optB88-vdW//rev-vdW-DF2 gives Ti(CH3CH(CH2)CH3)F3 adsorbed on Al-terminated γ-TiAl(110) (remark: the same calculation in rev-vdW-DF2 missed its lab check) a formation energy ΔE_f with respect to solid titanium and gaseous CH4, HF and H2 of -4.56 eV. r2SCAN+rVV10//rev-vdW-DF2 gives MoO(NH3) on β-Mo2N(001) with both Mo and N atoms in the terminating layer (remark: the same calculation in rev-vdW-DF2 missed its lab check) a formation energy ΔE_f with respect to solid molybdenum and gaseous NH3, H2O and H2 of -1.12 eV. r2SCAN+rVV10 gives an O vacancy near the interface of amorphous HfO2 on monolayer WSe2 (4.2 Å into the amorphous HfO2 from interface 2, at a site bonded to 3 Hf, Fermi level at the VBM of monolayer WSe2, against O2 molecules) (remark: one site in one model; a nearby site is lower; a lower state of another sort isn't counted; a lower structure may be missing; not checked against measurements) a formation energy of the defect with charge q = +2 of 3.72 eV. HSE06 (relaxed in HSE06) predicts that N_O in amorphous In-Ga oxide (In:Ga = 3:1) (in place of an O atom that was bonded to Ga at 1.81 and 1.99 Å and In at 2.10 Å, Fermi level at the bottom of the conduction band, with 1/2 N2 and 1/2 O2 as references) (remark: a learned potential made the glass; not checked against measurements, and a related check on crystals missed; one site in one model; includes a lasting rearrangement of the glass) has a formation energy at charge -1 of 3.88 eV. optB88-vdW//rev-vdW-DF2 predicts that Co(NO) adsorbed on the (111) facet of CoSi2 with Si as the terminating layer (remark: the same calculation in rev-vdW-DF2 missed its lab check) has a formation energy ΔE_f with respect to solid cobalt and gaseous NH3, H2O and H2 of 1.15 eV. rev-vdW-DF2 predicts that Ti(CH3)(NH2)Cl3 on N/Ti-terminated TiN(100) (remark: this method missed its lab check) has an energy of formation from Ti(s), CH4(g), HCl(g), NH3(g) and H2(g) of -6.91 eV. HISS predicts that an O vacancy near the interface of Al2O3 on cation-terminated In0.5Ga0.5As(001) (5.8 Å into the amorphous Al2O3 from interface 2, the lower cation-terminated (001) face of In0.5Ga0.5As against Al2O3, at a site bonded to 3 Al, Fermi level at the VBM of In0.5Ga0.5As, against O2 molecules) (remark: one site in one model; a nearby site is lower; a lower state of another sort isn't counted; not converged with the cell's size; a lower structure may be missing; not checked against measurements) has a formation energy of the defect with charge q = +2 of 5.15 eV. HISS gives interstitial H near the interface of amorphous HfO2 on amorphous InGaZnO4 (1.7 Å into the amorphous HfO2 from interface 1, bonded to 1 O at charge +1, bonded to 1 O at charge -1, Fermi level at the VBM of amorphous InGaZnO4, against H2 molecules) (remark: one site in one model; not checked against measurements) a formation energy of the defect with charge q = +1 of -4.72 eV. HSE06 (relaxed in HSE06) predicts that the Cl_O defect in amorphous InGaZnO4 (in place of O that had bonds to Zn (1.97 Å), Ga (2.01 Å) and In (2.11 and 2.54 Å), n-type limit (E_F at CBM), ½Cl2 and ½O2 reservoirs) (remark: a learned potential made the glass; not checked against measurements; one site in one model) has a formation energy at charge +1 of 1.63 eV. rev-vdW-DF2 gives the BOC(CF3)(CHC(CF3)(O)) adsorbate on Rh(111) (remark: this method missed its lab check) an E_form relative to BH3, H2O, CH4, HF and H2 gases of 6.08 eV. rev-vdW-DF2 gives CH3C(CH2)CH2 adsorbed on the (110) facet of Mo3Si with Si as the terminating layer (remark: this method missed its lab check) a formation energy referenced to gas-phase CH4 and H2 of 2.78 eV. rev-vdW-DF2 predicts that Pt(CH2)(CH3)(ads) on Pt(111) (remark: this method missed its lab check) has an energy of formation from Pt(s), CH4(g) and H2(g) of 1.47 eV.